DFT results

Within HSE06 hybrid DFT, a Si vacancy near the interface of Al2O3 on 4H-SiC(0001) (3.3 Å into the 4H-SiC from interface 1, the Si face, (0001), of 4H-SiC against Al2O3, at a site bonded to 4 C) (remark: one site in one model; this method missed its lab check) is found to have a vertical level above valence band of 4H-SiC (charge -1 to -2) of 2.81 eV, a relaxation energy after the vertical transition (charge -1 to -2) of 0.58 eV, a vertical level above valence band of 4H-SiC (charge -2 to -1) of 1.78 eV, a relaxation energy after the vertical transition (charge -2 to -1) of 0.45 eV and a mass-weighted displacement ΔQ between the charge states (-1/-2) of 1.2 amu^½ Å.

V_Si near the polar-face nitrided SiO2–4H-SiC interface (3.2 Å into the 4H-SiC from interface 1, the Si face, (0001), of 4H-SiC against nitrided SiO2, at a site bonded to 4 C) was studied in HSE06 hybrid DFT (remark: one site in one model; the defect moves or rebonds away from this site; its rebonding leaves an atom further out short of a bond; this method missed its lab check), where its vertical level above valence band of 4H-SiC (charge +2 to +1) equals 1.41 eV, its relaxation energy after the vertical transition (charge +2 to +1) equals 0.40 eV, its vertical level above valence band of 4H-SiC (charge +1 to +2) equals 0.58 eV, its relaxation energy after the vertical transition (charge +1 to +2) equals 0.43 eV and its mass-weighted displacement ΔQ between the charge states (+2/+1) equals 0.9 amu^½ Å.